Calculated properties

1. an isolated pair of neutral Ar and W atoms, lowest electronic state found, classical scattering by the repulsive part of the potential, by centre-of-mass energy: scalar-relativistic ωB97M-V (remark: not checked against measurements) momentum-transfer cross section at 100 eV 4.31 Å², momentum-transfer cross section at 300 eV 2.63 Å², momentum-transfer cross section at 1000 eV 1.41 Å², momentum-transfer cross section at 3000 eV 0.726 Å²
2. niobium metal [Im-3m], in tension along [110], other stresses relaxed: DFT-PBEsol (remark: not checked against measurements; in r2SCAN an instability sets in before the peak) engineering tensile strain at peak stress 40 %
3. a shorted capacitor of tetragonal (P4mm) PbTiO3 (001) between RuO2-ended SrRuO3(001) electrodes, 17 cation planes thick, ending in PbO, cubic perovskite SrRuO3 strained to fit the film, abrupt single-domain model, with Ba in place of all the outermost cations at its top interface: LDA on r2SCAN+rVV10 geometries (remark: not checked against measurements; carriers spilled into the film in r2SCAN+rVV10, so barriers and fields reflect a pinned band edge, not the interface; sensitive to spin; a band edge is near the Fermi level in r2SCAN+rVV10, so carriers may spill into the film) polarisation-induced change in mean electron barrier Δφn (both interfaces, up state minus down state) -0.29 eV
4. SiF3N(CH3)2_ad → SiF2N(CH3)2_ad + F_ad on RhSi(011) (MnP-type, Si-terminated, axes b < a < c): RPBE//rev-vdW-DF2 (remark: the saddle is mainly another motion than the bond's breaking; the reactant is unbound in this method, so this means little) activation energy from the adsorbed reactant 0.41 eV
5. Sc-substituted wurtzite GaN (16.7% cation-site substitution), (0001) film at -3% biaxial strain, one quasi-random Ga40Sc8N48 cell, lowest unconstrained path found for polarization reversal in 48 formula units: HSE06 on r2SCAN+rVV10 geometries computed energy gap (at the transition state) 3.56 eV
6. reaction [Pb(H2O)6]²⁺ + NH3 ⇌ [Pb(NH3)(H2O)5]²⁺ + H2O in aqueous solution: r2SCAN-D4/SMD//B3LYP-D4 with no outer waters (remark: the same calculation in ωB97M-V/SMD missed its lab check; the method's mean absolute error on like measurements is 8.8 log units) log10 K_assoc at T = 25 °C 3.8
7. amorphous SiO2 surface with OH at an areal density of 4.1 nm⁻², C atom (in C3H8ClOSi; bonded to 3 H and C) of the adsorbed product of the step O-Si(nPr)Cl2* + H2O → O-Si(nPr)Cl(OH)* + HCl (earlier: Si(nPr)Cl3 binds at O-H and loses Cl as HCl), coverage 0.69 per nm²: PBEsol ΔSCF on r2SCAN+rVV10 geometries (remark: its lab check passed, but had no case like this; one small patch, and a learned potential made the glass; the surface is metastable, as it has a lower form; the product may have lower forms) carbon 1s ionisation energy referred to the adsorbate-free surface's vacuum level after calibration against a single measured line 290.11 eV
8. atomic H adsorbed on InP(100)-(2×2), ending in P dimers with one H each, coverage 0.72 per nm²: r2SCAN+rVV10 (remark: a self-trapped state could be lower; the gap nearly closes, so it's sensitive to the cell and method) surface deformation energy 0.51 eV, adsorbate-surface interaction energy E_int at the adsorbed geometry -2.13 eV, nonlocal dispersion contribution to the adsorption energy -0.03 eV, ΔZPVE upon adsorption 0.22 eV, highest harmonic vibrational frequency of the adsorbate 2366 cm-1
9. bare Ir(111), O atom (in H2O; bonded to 2 H, and to Ir of the surface; donating an H bond to O) of reacted H2O2 (split into H2O (on Ir) and O (on Ir)), coverage 0.98 per nm²: RPBE ΔSCF on r2SCAN+rVV10 geometries (remark: not checked against measurements; other products may be lower) ΔEB(O 1s) relative to H2O2(g) (O bound to H and O) after adding Φ of the adsorbate-free surface -2.30 eV
10. gas-phase reaction WBr2 → WBr + Br: a collision-limit estimate on r2SCAN-D4//PBE0-D3(BJ) (remark: not checked against measurements; a ground state's spin is unsure) log10(k∞,max/s⁻¹) at 200 °C -26.1, log10(k∞,max/s⁻¹) at 300 °C -18.8, log10(k∞,max/s⁻¹) at 400 °C -13.7
11. amorphous In-Ga-Zn-O (In:Ga:Zn = 3:1:2), O atom (bonded to 1 Ga and 3 Zn; 3.12 Å from the defect) at an O vacancy (charge 0; the missing O was bonded to 2 In, 1 Ga and 1 Zn; nearest metals Ga at 1.5 Å, In at 1.9 Å, Zn at 2.0 Å, In at 2.6 Å and Ga at 3.0 Å): DFT (r2SCAN) (remark: not checked against measurements; a learned potential made the glass; with the core hole its sign may differ) initial-state contribution to the O 1s binding energy shift from the average over O atoms in the defect-free film 0.68 eV, O 1s binding energy shift without final-state effects, relative to the same atom in the absence of the defect 0.01 eV
12. gaseous MgMe, name: methylmagnesium: ωB97M-V//ωB97X-D3(BJ) Mg 3s weight in the excess-electron MO of the relaxed anion 62 %, C 2p weight in the excess-electron MO of the relaxed anion 15 %, C 2s weight in the excess-electron MO of the relaxed anion 5 %, excess-electron orbital weight outside the occupied free-atom shells (relaxed anion) 17 %, rms radius of the anion orbital holding the extra electron after geometry relaxation 2.7 Å
13. zinc-blende boron arsenide, Y_{B}, neutral, Y relaxed off the site, like an interstitial beside a vacancy: hybrid DFT (HSE06) (remark: from a small supercell, whose images affect the defect strongly) distance r(Y–As) to the 3 nearest As atoms adjacent to Y or to its site before relaxation 2.48 Å, Y–As stretching force constant for the 3 nearest As atoms among the neighbors of Y and of its initial site 15.0 eV/Å², distance r(Y–B) to the 3 nearest B atoms adjacent to Y or to its site before relaxation 2.67 Å, Y–B stretching force constant for the 3 nearest B atoms among the neighbors of Y and of its initial site 2.6 eV/Å², distance r(Y–As) to the 4th nearest As (counting atoms neighbouring Y or its site before relaxation) 2.94 Å, Y–As stretching force constant for the 4th nearest As among the neighbors of Y and of its initial site 3.3 eV/Å²
14. H/Si(110) (H-capped everywhere but the reacting site), loss peak (mostly the symmetric Si-H stretch of SiH3 bonded to Si) in the infrared difference spectrum (after less before, reacting groups only, field normal to the surface, 20 cm-1 line width) of the step Si2H5* → SiH* + SiH4(g) (at two bonded surface atoms (Si-Si2H5 and Si-H)), 1.3 nm² cell: r2SCAN+rVV10 (remark: not checked against measurements; this method's intensities are noisy on Si and Ge, and weak ones by twofold or more; the product may have lower forms) integrated IR intensity of a single line as high as the loss peak, per cell 54 km/mol
15. SrTiO3 perovskite, (110) film clamped to the lattice of SrRuO3, space group Cc: DFT (LDA) (remark: not checked against measurements) computed energy gap 1.98 eV
16. CO on a β-Si3N4(0001) substrate with NH2 and NH areal densities of 6.0 and 6.0 nm⁻², respectively, coverage 0.67 per nm², intact: r2SCAN+rVV10 (remark: at best metastable, as a reacted form is lower in r2SCAN+rVV10) surface deformation energy 0.00 eV, adsorbate deformation energy 0.00 eV, adsorbate-surface interaction energy E_int at the adsorbed geometry -0.17 eV, nonlocal dispersion contribution to the adsorption energy -0.09 eV, ΔZPVE upon adsorption 0.02 eV, highest harmonic vibrational frequency of the adsorbate 2175 cm-1
17. the fcc Ir(111) / 15 atomic planes of N-terminated rock-salt TiN(111) / fcc Ir(111) junction, listed from the bottom up, matched at 16:13:16 surface cells, strained by up to 0.5%, each crystal's close-packed rows turned from the last one's by 14° then 14°, the two leads twinned: PBEsol + Landauer transport (remark: the same calculation in r2SCAN missed its lab check on sharp joins of pure metals; an idealized interface; a lower structure may exist) specific resistance 2.42 fΩ m², average probability of electron reflection 82.2 %, area-normalized Landauer conductance 0.3391 ×10¹⁵ S/m²
18. Cr3Si-type trimolybdenum silicide: r2SCAN+rVV10//rev-vdW-DF2 formation enthalpy at 298 K including harmonic vibrational contributions -0.342 eV/atom
19. amorphous In-Ga-Zn-O (In:Ga:Zn = 4:2:3), O atom (bonded to 1 In and 3 Zn at 1.98 to 2.18 Å), defect-free, quenched sample 1: LAK on r2SCAN geometries (remark: such values missed their lab check; a learned potential made the glass) NQCC C_Q for ¹⁷O -3.33 MHz
20. free-standing HfO2 slab (parent phase: monoclinic P21/c, orientation: (010), cation layers: 12), bare: r2SCAN+rVV10 (remark: this method missed its lab check) interlayer relaxation between cation layers 1 and 2 relative to the bulk (numbered from the surface, averaged over both faces) -8.1 %, interlayer relaxation between cation layers 2 and 3 relative to the bulk (numbered from the surface, averaged over both faces) 1.6 %, interlayer relaxation between cation layers 3 and 4 relative to the bulk (numbered from the surface, averaged over both faces) -0.5 %, interlayer relaxation between cation layers 4 and 5 relative to the bulk (numbered from the surface, averaged over both faces) 0.2 %, interlayer relaxation between cation layers 5 and 6 relative to the bulk (numbered from the surface, averaged over both faces) 0.0 %, interlayer relaxation between cation layers 6 and 7 relative to the bulk (numbered from the surface, averaged over both faces) 0.0 %
21. amorphous InGaZnO4 quenched at 270 K/ps, Ga atom (bonded to 4 O; 3.59 Å from the defect) at interstitial H (charge -1; as H on metal; nearest metals Zn at 1.7 Å, In at 1.9 Å, Ga at 2.9 Å, In at 3.1 Å and Ga at 3.5 Å): DFT (r2SCAN) (remark: not checked against measurements; a learned potential made the glass; usually not the lowest form at this charge; includes a lasting rearrangement of the glass; without the cell's charged background, about 0.2 eV higher per unit of positive charge; with the core hole its sign may differ) initial-state contribution to the Ga 1s binding energy shift from the average over Ga atoms in the defect-free film 0.25 eV, Ga 1s binding energy shift without final-state effects, relative to the same atom in the absence of the defect 0.02 eV
22. amorphous HfF4, top Hf atom (originally bonded to 6 F) carrying 2 PMe3, 1.39 nm² cell: r2SCAN+rVV10 (remark: a state may be metastable; one site of one small amorphous model) q_Bader(Hf) 2.75 e, total Bader charge on the ligands 0.40 e, Δz(Hf), outward positive 0.13 Å, shortest hafnium–surface bond length 2.14 Å, remaining surface coordination of the Hf atom, ligands excluded 4
23. third transition state for Si–N bond breaking in silicon nitride wet etching by aqueous H3PO4 (cluster model Si(NH2)(OH)2-N(SiH3)2), 3 further explicit waters, etchant at 1 mol/L, associative path; at this point: Si-N breaks: ωB97M-V/SMD//B3LYP-D4 Wiberg bond index of the Si–N bond to the leaving group 0.19, IAO net charge q(Si) of the central atom 1.89 e, leaving-nitrogen IAO charge -1.14 e
24. SiF3 + Cl channel of gas-phase SiF3Cl dissociation: CCSD(T)//ωB97X-D3(BJ) (remark: not checked against measurements) ΔE_diss(0 K) 5.05 eV